Calculations on interstitial O near the interface of amorphous Al2O3 on monolayer MoS2 (5.5 Å into the amorphous Al2O3 from interface 1, bonded to 2 Al + 1 O at charge +1, bonded to 3 Al at charge -2) with HISS (remark: one site in one model; a metastable level in HSE06; not converged with the cell's size; its depth differs with its charge; the same calculation in HSE06 missed its lab check) yield a trap level E_t(-1/-2) measured from E_V of the MoS2 monolayer of 0.98 eV. Calculations on the O interstitial near the amorphous HfO2/monolayer MoS2 interface (0.1 Å into the monolayer MoS2 from interface 2, bonded to 3 Hf at charge +2, bonded to 3 Hf at charge -2) with r2SCAN+rVV10 (remark: one site in one model; includes a wider rearrangement of the stack; the defect moves or rebonds away from this site; its depth differs with its charge; the same calculation in HSE06 missed its lab check) yield a trap level E_t(0/-2) measured from E_V of the MoS2 monolayer of 1.45 eV.